CuIrY₂ (P2₁/m, #11), 193Ir Mössbauer spectroscopy; DFT-r2SCAN; isomer shift against Ir metal (Ir) 2.28 mm/s